Simulation summary

compound & symmetry & expt. & functional & empirically predicted hardness H_V [GPa] & polycrystalline P-wave velocity [km s⁻¹] & polycrystalline transverse sound velocity [km s⁻¹] & Debye temperature derived from elastic moduli [K] \\
\hline
zinc-blende GaAs & F-43m & Knoop hardness 750 kgf/mm² (50 g load), longitudinal speed of sound 5.15 km/s (acoustic velocity for backward Brillouin scattering), transverse speed of sound 3.35 km/s (single crystal, 300 K, piezoelectrically active shear mode), Debye temperature 362 K (273.2 K, calorimetric) & PET-MAD-S 1.6 (machine-learned potential) & 6.156 & 4.718 & 2.784 & 323.7 \\